With DFT-PBEsol, we obtain for tetragonal Ni3PtSi4Ge4 (#139) an isotropic aggregate VP of 5.149 km/s, a polycrystalline transverse sound velocity of 2.292 km/s and a Debye temperature from elastic constants of 313.3 K.
With DFT-PBEsol, we obtain for the Ni(Ga) defect in cubic GaN (1 in 16) a total spin moment per cell of 3 Bohr magnetons and a maximum local spin moment of 1.586 Bohr magnetons.
With DFT-PBEsol, we obtain for the Nb(Al) defect in Cr3Si-type Mo3Al (12.5% Nb) a density of states within about 0.4 eV of the Fermi energy of 0.496 states/eV per atom.
Calculations on monoclinic In5Ga3TeSe7 (#6) with r2SCAN+D3(BJ) yield a formation energy of -0.62 eV atom⁻¹.
With rSCAN, we obtain for orthorhombic Mg3RuPd2In2Ge (#38) (remark: doubtful: it includes the strain energy of another functional's geometry) a ΔH_mix relative to Mg3RuPd2Ge3 (P-62m) and Mg3RuPd2In3 (P-62m) of -12.34 meV per atom.
Calculations on the V(Cu)× defect in tetragonal Ca4CuGa (#97) (24-atom cell, from the pure elements) with DFT-HSE06 (remark: doubtful: it includes the strain energy of another functional's geometry) yield a formation energy E_f of 0.34 eV.
Calculations on tetragonal YTi2S4I (#123) with PET-OMAD-S (machine-learned potential) yield a formation energy of -1.36 eV atom⁻¹.
Calculations on orthorhombic AgTaS3 (#63) with optB88-vdW yield a density of states within about 0.4 eV of the Fermi energy of 0.057 states/eV per atom.